Li3In2(PO4)3 (P21/c): theory against experiment

Density
- calculated, DFT-r2SCAN: 3.8 g/cm³
- expt.: 3.78 g/cm³ (β, monoclinic high-temperature modification, calculated from lattice parameters)